Calculated properties

When the Ta_Ga defect in zinc-blende gallium monoarsenide (space group F-43m) (charge +1, spin 1/2, about D2d symmetry, nucleus: As with 3 Ga at 2.48 to 2.50 Å and 1 Ta at 2.50 Å, 2.5 Å from the atom with the most spin, mean of 4 alike) is calculated with DD-PBE0 on HSE06 geometries (remark: the isotropic part lacks core polarization), the isotropic ⁷⁵As hyperfine coupling a is -36.2 MHz and the axial ⁷⁵As hyperfine coupling b (A∥ = a + 2b) is -2.94 MHz.
We ran HSE06 on r²SCAN+rVV10 geometries on tetragonal (P42/nmc) HfO2 with La on 6.25% of the cation sites and compensating vacancies on 1.56% of the O sites (clamped to the polar phase's (001) plane at 0% biaxial strain, in its own lowest orientation, one quasi-random Hf30La2O63 cell) (remark: not checked against measurements; the tetragonal cell is distorted, and is tetragonal only on average) and found that its highest filled level relative to the polar Pca21 film's (aligned at the anions) is 0.07 eV and its lowest empty level relative to the polar Pca21 film's (aligned at the anions) is 0.85 eV.
When thallium-doped 4H-SiC (P6_3mc) containing 1.3×10²¹ cm⁻³ of substitutional Tl_C (2.78% of that sublattice) (neutral dopant in a periodic supercell, hexagonal site with 4 Si neighbors, undoped r2SCAN lattice parameters, 3m site symmetry, without SOC) is calculated with LAK on r²SCAN geometries (remark: not checked against measurements; another form is close in energy, and other methods may prefer it), the calculated mean energy of the third-lowest minority-spin impurity band in the gap (above the valence band edge) is 2.35 eV, the calculated bottom of the third-lowest minority-spin impurity band in the gap (above the valence band edge) is 1.96 eV, the calculated top of the third-lowest minority-spin impurity band in the gap (above the valence band edge) is 2.64 eV, the filling of the third-lowest minority-spin impurity band in the gap is 22 %, the share on Tl of the third-lowest minority-spin impurity band in the gap is 30 % and the share on Tl's neighbors of the third-lowest minority-spin impurity band in the gap is 26 %.
When the Ti_i defect in orthorhombic iridium monosilicide (space group Pnma) is calculated with optB86b-vdW on r²SCAN geometries (remark: not checked against measurements; it pushes an atom of Ir off its site), the solution energy (against bulk Ti) is 0.94 eV.
We ran RPBE on F diffusion along the coincidence interface of Rh(111) with bcc Ta(110) (6:5 surface unit cells, twist angle 19.5°, in-plane strain in Ta of -0.4% and -2.4%) (remark: the same calculation in r2SCAN missed its lab check; an idealized interface; metastable, as the host can rebuild around the defect; may depend on the cell's width) and found that its migration barrier of the pair of substitutional F and a vacancy on Rh sites (along [-101]) is 1.20 eV.
When the P_i defect in orthorhombic titanium disilicide (space group Cmcm) (P_Si plus the kicked-out Si atom, p_PH3 = p_H2 = 1 bar, competing compounds not considered) is calculated with r2SCAN (remark: not checked against measurements; the lowest interstitial has a host atom off its site, which may take a high barrier to reach; in the undisturbed crystal it would dissolve less, bind to vacancies more strongly and perhaps move faster), the log10 of the solubility in P atoms per host atom (100 °C) is -58.5, the log10 of the solubility in P atoms per host atom (400 °C) is -32.0 and the log10 of the solubility in P atoms per host atom (800 °C) is -19.5.
When V_Al–C_i in cubic zirconium trialuminide (space group Pm-3m) is calculated with r2SCAN (remark: not checked against measurements), the formation energy relative to that of C's most stable site (extreme Al-rich limit, where a native defect costs no energy) is 0.73 eV, the formation energy relative to that of C's most stable site (extreme Zr-rich limit, where a native defect costs no energy) is 0.28 eV and the formation energy relative to that of C's most stable site (chemical potentials midway between their two extremes) is 0.50 eV.
When Zn2SnO4 (P4122) with Ta on 25% of the Sn sites (3.1×10²¹ cm⁻³) (periodic array of neutral dopants, at the undoped r2SCAN lattice, no spin-orbit coupling) is calculated with r2SCAN (remark: not checked against measurements; one dopant per cell can't show mixed charge states), the number of free electrons per dopant is 1.
We ran TASK on V_O defect in the interface region of a-Al2O3 on a-SiO2 (3-coordinated site (all Al) in amorphous Al2O3, 3.2 Å away from interface 2) (remark: one site in one model; shallow levels aren't counted; a lower structure may be missing) and found that its stable charge with the Fermi level at the VBM of amorphous Al2O3 is 2 e and its stable charge with the Fermi level at the CBM of amorphous Al2O3 is -1 e.
We ran CCSD(T) with measured sublimation enthalpies on deposition of solid Ni from gaseous Ni(CH2CHCH2)2 and H2O2 by Ni(CH2CHCH2)2 + 12 H2O2 → Ni + 6 CO2 + 5 H2 + 12 H2O, with all other species gaseous and found that its reaction enthalpy at 298 K is -39.48 eV.
When In_P close to the Al2O3–InP(001) interface, InP In-terminated (7.8 Å into the InP from interface 2, the lower cation-terminated (001) face of InP against Al2O3, at a site bonded to 4 In) is calculated with HSE06 (remark: one site in one model), the net spin moment (charge state -2) is 0.00 μB, the length of the In atom's shortest bond, to In (charge state -2) is 2.643 Å and the intrinsic atomic orbital (IAO) charge of the In atom (charge state -2) is -0.44 e.
When Nb-doped 2H-MoTe2 (P63/mmc) with 2% of Mo sites substituted (2.6×10²⁰ cm⁻³) (bulk layered material, ordered neutral dopants, lattice constants fixed at pristine r2SCAN+rVV10 values, SOC neglected) is calculated with LAK on r²SCAN+rVV10 geometries (remark: not checked against measurements), the Fermi level below the valence band edge (undoped host with as many holes in rigid bands) is 0.081 eV and the density of states at the Fermi level (undoped host with as many holes in rigid bands) is 5.9e+21 per eV per cm³.
When an excess argon atom in a-Ti37Al27C36 (in one cell, at the highest saddle of the easiest endless path, with nearby atoms Al 2.55, Al 2.60, Al 2.65, Al 2.85, Al 3.07, Al 3.11, Al 3.22, Ti 3.45, Ti 3.56 Å away, without zero-point energy) is calculated with RPBE on rescaled r²SCAN geometries (remark: not checked against measurements; for H in metallic glasses such barriers are mostly above the measured ones; a learned potential made the glass), the activation energy of permeation (per atom, from Ar gas) is 6.69 eV.
When an O atom (bonded to C and Hf, and to Ru of the surface; one of 3 alike) of intact adsorbed Hf(OtBu)4 on Ru(0001) (clean surface) (adsorbed at a surface density of 0.63 × 10¹⁴ per cm²) is calculated with r²SCAN on r²SCAN+rVV10 geometries, the Bader charge of O (ground state) is -1.18 e, the Bader charge of O (with the core hole, counting its charge) is -0.74 e, the adsorbate's gain of Bader electrons with the core hole (which overstates the charge transfer) is 0.58 and the range of the initial-state O 1s shifts over the like atoms (highest less lowest) is 0.13 eV.
When Br on S's site in galena (PbS) (space group Fm-3m) is calculated with DD-RSH-CAM + a hydrogenic model with r²SCAN's band mass (remark: spin-orbit coupling matters here, and is left out; this method missed its lab check), the transition level above valence band (+1/0) is 0.59 eV and the transition level below conduction band (+1/0) is 0.00 eV.
When a surface Hf atom (bonded to 5 O, and to O of the adsorbate; 1.5 Å below the adsorbate-free surface's top heavy atom) beside intact adsorbed HCHO on monoclinic HfO2(-111) hydroxylated to 2.3 bridged and 2.3 terminal OH groups/nm² (adsorbed at a surface density of 0.76 × 10¹⁴ per cm²) is calculated with r²SCAN+rVV10 (remark: a bond of the surface opens), the shortest bond length Hf-O is 2.07 Å, the longest bond length Hf-O is 2.15 Å and the bond length Hf-O (to the adsorbate) is 2.03 Å.
We ran r²SCAN with HSE06 band edges on interstitial Ni in InAl3P4 (space group P-43m) (an ordered alloy, in the growth that favours it most, with chemical potentials relative to the elements of -0.47 eV for Ni) (remark: a lower state may be missing; the defect may not keep this charge in a larger cell; an unsure finite-size correction; not checked against measurements) and found that its formation energy with Fermi level at valence band top (charge +3) is 1.05 eV.
When V_O–Ga_Mg in cubic magnesium monoxide (space group Fm-3m) (lowest-energy configuration for each charge state) is calculated with r2SCAN (remark: the supercell may bias an open shell's anisotropy; not checked against measurements), the lowest principal value of the elastic dipole (positive if it expands the crystal) (charge 0) is 5.0 eV, the middle principal value of the elastic dipole (positive if it expands the crystal) (charge 0) is 8.3 eV and the highest principal value of the elastic dipole (positive if it expands the crystal) (charge 0) is 8.3 eV.
When an O atom (bonded to 1 In and 3 Zn; 3.88 Å from the defect) at an O vacancy holding one H (charge +1; as H on metal; the missing O was bonded to 1 In and 3 Zn; nearest metals Zn at 1.7 Å, Zn at 2.2 Å, In at 2.2 Å, Zn at 2.5 Å and Zn at 3.2 Å) in amorphous In-Zn oxide (In:Zn = 1:3) is calculated with HSE06 on r²SCAN geometries (remark: such values missed their lab check; a learned potential made the glass), the quadrupole coupling C_Q of ¹⁷O is -2.28 MHz.
We ran RPBE//r²SCAN+rVV10 on the etch step (*Si)SiF3 + H2O(g) → *SiH + SiF3(OH)(g) (H2O breaking the last Si-Si back bond; once the site has reacted with 2 F2) on Si(110), with one F on each top Si atom (1.25 nm² cell) (remark: r2SCAN+rVV10 missed its lab check on barriers) and found that its activation barrier (from the adsorbed state) is 1.22 eV and its transition-state energy (relative to the separated reactants) is 1.24 eV.
We ran optB88-vdW//rev-vdW-DF2 on the reaction SiH3CH3* → CH3* + SiH3* on Si-terminated MnP-type RhSi(011) (axes b < a < c) precovered with 10.1 F per nm² (slab area 1.58 × 10⁻¹⁴ cm² per cell) (remark: the same calculation in rev-vdW-DF2 missed its lab check on clean surfaces' barriers; the layer has a lower arrangement that the search missed; the saddle has no imaginary mode on a rigid slab; the surface itself rearranges; counts from the reactant's rearranged layer; the top may be too high, as its layer is in a higher form than the reactant's; may include a further rebuilding of the surface) and found that its energy of the transition state relative to the gas-phase reactant is 1.00 eV.
When La_Al–F_O in α-aluminum(III) oxide (charge +1, atom: Al with 5 O at 1.80 to 1.95 Å and 1 F at 2.00 Å, 2.0 Å from the defect) is calculated with r²SCAN ΔSCF (remark: such values missed their lab check, which had only other elements), the core-level Al 2p binding-energy shift (relative to the perfect crystal) is 0.74 eV, the initial-state part of the Al 2p shift (relative to the perfect crystal) is 0.71 eV and the final-state (screening) part of the Al 2p shift (relative to the perfect crystal) is 0.03 eV.
When a C atom (in CH3N; bonded to 3 H and N) of the adsorbed product of the step NMe2* → NMe* + CH3* (earlier: NMe2 is adsorbed alone) on Rh(111) (clean surface) (adsorbed at a surface density of 1.01 × 10¹⁴ per cm²) is calculated with r²SCAN ΔSCF on r²SCAN+rVV10 geometries (remark: its lab check passed, but had no case like this; the product may have lower forms), the core-level C 1s binding energy (from the Fermi level, calibrated to one measured line) is 285.21 eV.
When free-standing wz-GaN(0001) (bulk space group P6_3mc, thickness of 10 cation layers) (2×2 cell, adsorbates: OH⁻ (positive face) and H⁺ (negative face), coverage 3 per 35 Å² on each face) is calculated with r²SCAN+rVV10 (remark: the same calculation in HSE06 missed its lab check; sensitive to the arrangement of H; the k-mesh can miss a band edge), the ionisation energy (from the bulk band edge, polarization's positive face) is 5.33 eV.
We ran RPBE//r²SCAN+rVV10 on the reaction SiH2Cl* → SiH2* + Cl* (further dissociation; following SiH2Cl2 → SiH2Cl* + Cl*; the grafted Si is bonded to three Co of the surface) on uncovered Co(0001) surface (slab model with a 0.84 nm² lateral cell) (remark: not checked against measurements) and found that its reaction energy is 0.09 eV.
We ran RPBE//rev-vdW-DF2 on Al(N(CH3)2)3Cl adsorbed on Al/Cu-terminated θ-CuAl2(101) (remark: the same calculation in rev-vdW-DF2 missed its lab check; the surface itself rearranges) and found that its formation energy (against Al(s), CH4(g), NH3(g), HCl(g) and H2(g)) is 4.87 eV.
We ran transition-state theory on r²SCAN+rVV10 on a fluorine adatom on gold (111) (remark: this method missed its lab check on barriers) and found that its rate per path of hopping in the easiest direction (25 °C) is 6e+10 s⁻¹ and its rate per path of hopping in the easiest direction (100 °C) is 1.4e+11 s⁻¹.
When single Mn atom on freestanding 1T-SnS2 monolayer with one S vacancy in the top S layer is calculated with rev-vdW-DF2 on r²SCAN+rVV10 geometries (remark: not checked against measurements; may not be converged; a trap on the path costs more to leave; from below, a trap on the path costs more to leave; assumes that the spin changes freely), the barrier to pass through the sheet from where it lands (from above) is 0.28 eV and the barrier to pass through the sheet from where it lands (from below) is 1.03 eV.
When the band of the torsion of NH2 bonded to Mo (mixed with the skeletal bend at Mo bonded to two Cl, N and two O; wag of NH2 bonded to Mo; one mode per cell) at the reacting site after the step O-MoOCl3* + NH3 → O-MoOCl2(NH2)* + HCl (earlier: MoOCl4 binds at O-H and loses Cl as HCl) on α-cristobalite SiO2(101) with 4.9 single silanols per nm² (1.6 nm² cell) is calculated with rev-vdW-DF2 (remark: not checked against measurements; the product may have lower forms; less sure, as it couples to atoms that were held), the infrared intensity (per cell, field normal to the surface) is 18 km/mol.
When interstitial H in amorphous In-Si oxide (In:Si = 5:1) is calculated with HISS (remark: a learned potential made the glass; not checked against measurements; in r2SCAN it would probably ionise first at some sites), the standard deviation over sites of the lowest single-hop barrier (charge -1, H moves among the metals) is 0.27 eV.
We ran transition-state theory on r²SCAN+rVV10 on the reaction In-O + H2 → In-H + H-O of one molecule with one In-O bond in InGaZnO4 (amorphous) (typical site, 2.18 Å In–O bond between the attacked In (bonded to 5 O) and the leaving O (bonded to 1 Ga, 1 Zn and 1 In, at 114° and 126° to the bond)) (remark: not checked against measurements; a learned potential made the glass; may be several orders of magnitude too high; the search is unsure in glasses with a metal; reducing the cations instead may be far more favourable; no tunnelling or back reaction) and found that its log10 of the rate constant in s⁻¹ (once the molecule is beside the bond, 25 °C) is 6.4 and its log10 of the rate per bond in s⁻¹ (in equilibrium with the gas at 1 bar, 25 °C) is -22.0.
We ran a collision-limit estimate on ωB97M(2)//PBE0-D3(BJ) on the gas-phase reaction [RhCl(PF3)2]2 → 2 RhCl(PF3)2 (remark: not checked against measurements) and found that its log10 of an upper bound on the high-pressure rate constant in s⁻¹ (200 °C) is -8.8, its log10 of an upper bound on the high-pressure rate constant in s⁻¹ (300 °C) is -3.6 and its log10 of an upper bound on the high-pressure rate constant in s⁻¹ (400 °C) is 0.0.